According to PBEsol, SrFeSiO2 (#123) has a formation energy per atom of -0.73 eV/atom.

According to PBE, HfNi2Si2 (#139) (at 9 GPa) has a calculated E_gap of 0.00 eV.

At the LDA level, MgSiO3 (#12) (+3% biaxial strain in the (100) plane, other dimensions held) (remark: doubtful) shows a strain energy per atom of 22.51 meV/atom.

At the r2SCAN level, Li2Ge5 (P4/mbm) shows a formation energy per atom of -0.02 eV/atom.